Mg2Si2SbPAs2 (C2) / PET-OMAD-S (machine-learned potential) (remark: without LO-TO splitting) / top zone-centre optical mode: 451 cm^-1
AgSnSr$_{2}$ (P2$_{1}$/m) / WC / formation energy: -0.5 eV atom⁻¹
CoTa$_{2}$ (I4/mcm), uniaxial strain ∥ [110]: +3% / EAM (force field) / E$_{strained}$ − E$_{unstrained}$: 8.961 meV atom⁻¹ / uniaxial stress σ (positive in tension): 6.235 GPa
Ag$_{4}$In$_{3}$ (I4/mmm) / GGA-PBEsol / formation energy: 0.0 eV atom⁻¹
Al$_{5}$AsGaP$_{5}$ (Pmm2), shear strain of +6.75% between the [001] and [010] directions / HSE12s / calculated band gap: 1.7 eV
Co$_{3}$GeSi$_{2}$Ti$_{3}$ (P-6), uniaxial strain ∥ [0001]: -1.5% / LDA / DOS near E$_{F}$ (about ±0.2 eV): 0.855 states/eV per atom
C$_{4}$H$_{6}$O$_{4}$ (P2$_{1}$/c) / r²SCAN+D3(BJ) / incompressibility: 12 GPa
CrCu$_{7}$ (Fm-3m) / GGA-PBEsol / incompressibility: 158 GPa